Formula & Symmetry & System & Theory & Computed VBM–CBM gap [eV] \\
\hline
Mo2O2ICl7 & P1 & at 1 GPa & M06-SX & 1.46 \\